Simulation summary

When C8H16Au2N8Zn in C2/m is calculated with r2SCAN+rVV10 and r2SCAN, the phonon frequency ω of the mode with the highest Raman intensity is 2212 1/cm, the percentage share of the strongest Raman line in the spectrum's area is 24, the absolute Raman efficiency of the dominant peak is 270 ×10⁻⁹ per cm per sr, the combined scattering efficiency of all Raman-active modes is 1100 ×10⁻⁹ per cm per sr and the average high-frequency dielectric constant ε_∞ is 3.28.